DFT results

Formula & Case & Theory & Remark & ΔE of the conversion reaction [eV] \\
\hline
(110) face of rutile TiO2 without adsorbates & reaction Ti* + SnCl4(g) → [1 Sn in Ti's place]* + TiCl4(g) at a top Ti atom (originally bonded to 5 O), A = 1.15 nm² per surface cell & ωB97M-V//r²SCAN+rVV10 & not checked against measurements; sensitive to the slab's thickness & 1.37 \\